With DFT (LDA), we obtain for Pca21-phase HfO₂ doped with 6.25% Y and 3.12% Si (cation-site basis) and containing 1.56% compensating O vacancies (O-site basis) (stress-free, one Hf₂₉Y₂SiO₆₃ SQS, homogeneous ferroelectric reversal along the tetragonal-mediated path) (remark: the same calculation in r2SCAN+rVV10 missed its lab check; real films switch at far lower fields) an intrinsic Ec from the steepest slope of the path (forward) of 10.2 MV/cm and an ideal coercive field from the steepest point of the switching energy profile, backward of 7.4 MV/cm.

Calculations on In,Ta-codoped polar orthorhombic HfO₂ (Pca2₁) with 12.5% In and 12.5% Ta on the cation sites (mechanically free, single SQS configuration Hf₂₄In₄Ta₄O₆₄, uniform polarization flip, spacer layers turn polar and polar layers turn into spacers) with DFT-r2SCAN (remark: the same calculation in r2SCAN+rVV10 missed its lab check; real films switch at far lower fields) yield an intrinsic Ec from the steepest slope of the path (forward) of 20.0 MV/cm and an ideal coercive field from the steepest point of the switching energy profile, backward of 18.3 MV/cm.